Calculated properties

Task: estimate the DFT-r2SCAN result for yttrium interstitial in amorphous ZrO2 (charge state +3, averaged over cells) (remark: a learned potential made the glass).
Answer: Bader charge of Y (at the transition state of migration) 2.19 e, net spin moment (at the transition state of migration) 0.0 μB, distance from Y to its nearest atom (at the transition state of migration) 2.10 Å and strain energy of the glass (at the transition state of migration) 7.13 eV

Q: What does DFT-r2SCAN give for an aluminum–hydrogen defect pair (Al_{Y}–H_{i}) in cubic yttrium sesquioxide (charge +1, on the Y site with 6 O at 2.25 to 2.33 Å, atom: Y with 6 O at 2.22 to 2.46 Å, 4.0 Å from the defect)?
A: The Bader charge of Y (ground state) is 2.21 e and the change in the Bader charge of Y (from the perfect crystal) is 0.01 e.

Q: What does DFT-r2SCAN give for yttrium substituting for molybdenum (Y_{Mo}) in dimolybdenum nitride (I4_1/amd)?
A: The Bader charge of Y is 1.58 e, the magnetic moment of Y is 0 μB, the relaxation volume is 8.7 Å³ and the shortest Y-N distance is 2.23 Å.

Q: What does DFT-r2SCAN give for a scandium–yttrium defect pair (Sc_{Hf}–Y_{Hf}) in hafnium zirconate (Pc) (polar orthorhombic phase, Hf and Zr in alternate (001) planes, charge 0, atom: Y with 7 O at 2.16 to 2.35 Å, part of the defect)?
A: The Bader charge of Y (ground state) is 2.24 e.